Computed values

Q: What does BEEF-vdW give for GaSBr (Pmn2₁) (remark: doubtful)?
A: The direction-averaged hole mass mh (harmonic mean) is 1.435 m_0.